compound  space group  case  functional  remark  result
Cu  Fm$\bar{3}$m, #225  substitutional Ru-Ti pair (both on Cu sites), cell with 108 lattice sites, actual separation 2.34 Å, nominal site separation 2.53 Å, 4 mutual host neighbours  r2SCAN meta-GGA  -  minimum Ti-Cu distance 2.58 angstrom; offset Δr(Ti) from the lattice site 0.11 angstrom
6-atom Mn nucleus on a Ti(0001) substrate  -  most stable configuration found, no reaction with the surface  r2SCAN+rVV10  this method missed its lab check; the slab's magnetism may be an artefact; a cluster changed between flat and heaped in this method; its magnetic state differs between methods  energy gain per atom on clustering of isolated adatoms (positive if clustering is favourable) 0.19 eV; binding energy per atom relative to free atoms (positive = bound) 3.27 eV
Si(100)-(2×1), with one H on each dimer atom  -  one impact of a neutral 50 eV Ar atom, incident along the normal, aimed at a point 0.1 Å from the middle of the widest gap between the top atoms, on a line that passes 1.91 Å from Si 1.2 Å below the top and 0.15 Å from Si 2.5 Å below the top, slab at 0 K  r2SCAN molecular dynamics  the slab is thin for this impact; one trajectory, not a mean  residual kinetic energy of the retained atoms when the run ends at 541 fs 2.72 eV; net potential energy gained by the end of the 541 fs simulation 13.18 eV; heat carried away to the surrounding material via damping during the entire 541 fs simulation 10.86 eV
an extra W atom in organosilicate glass (SiCOH) with CH2 as a quarter of its bridges  -  charge +2, Fermi level at mid-gap, mean over cells' lowest sites  r2SCAN meta-GGA  not checked against measurements; the glass is a bond-switching model  heat of solution relative to bulk W 7.74 eV; solution energy with a gas-phase W atom as reference -0.19 eV
bare W(110)  -  Al atom (bonded to 3 C, and to 3 W of the surface) of intact adsorbed AlEt3, coverage 0.88 per nm²  r2SCAN on r2SCAN+rVV10 geometries  at best metastable, as a reacted form is lower  atoms-in-molecules (AIM) charge on Al in the ground state 2.14 e; Bader charge on Al in the core-hole state, including the charge of the hole 1.36 e; Bader electron gain ΔN of the adsorbate in response to core ionization (overestimates the transferred charge) 1.41
gaseous RuCl2Br2  -  name: dibromodichlororuthenium  binary-encounter-Bethe (BEB) theory on G0W0 levels//ωB97X-D3(BJ)  not checked against measurements  maximum total electron ionization cross section σ$_{max}$ 20.6 Å²; energy of the electron-impact ionisation cross-section maximum 68 eV
amorphous InGaZnO_x (In/Ga/Zn molar ratio 2/1/2)  -  O atom (neighbours Ga at 1.85 Å (which has 4 O), Zn at 2.04 Å (4 O), In at 2.07 Å (5 O); 1.38 Å from the defect) at an O vacancy (charge +2; the missing O was bonded to 2 In and 1 Ga; nearest metals Ga at 2.0 Å, In at 2.4 Å, In at 2.4 Å, Zn at 3.1 Å and Ga at 3.3 Å)  r2SCAN meta-GGA  not checked against measurements; a learned potential made the glass; without the cell's charged background, about 0.2 eV higher per unit of positive charge; with the core hole its sign may differ  initial-state O 1s core-level binding energy shift relative to the O average in the defect-free film 0.90 eV; ΔE$_{B}$(O 1s, initial state) with respect to the same site in the defect-free cell 1.06 eV
(1$\bar{1}$02)-oriented α-phase Al$_{2}$O$_{3}$ (initially adsorbate-free) with 2 F substituted per O removed, at 6.6 O removed per nm²  -  reaction O(surface) + 2 HF(g) → 2 F(surface) + H2O(g), 1.22 nm² surface cell  RPBE//r2SCAN+rVV10  not checked against measurements; a rebuilt layer, which a real surface needn't reach  average reaction energy from zero to this coverage -1.81 eV; mean reaction energy between 4.1 nm⁻² and this coverage -1.67 eV